First-principles data

Ti2TaNbRu2Al10 (#139) was studied in HSE06, where its theoretical band gap equals 0.00 eV.
ZrPtGe2 (P4/nmm) was studied in LDA, where its theoretical band gap equals 0.00 eV.
Within r²SCAN+D3(BJ), In2Al2Ga2Te5Se (Cm) (+4.5% uniaxial strain along [010]) is found to have a theoretical band gap of 0.91 eV.
Au3NbS2Se2 (#35) was studied in HSE06, where its theoretical band gap equals 1.28 eV.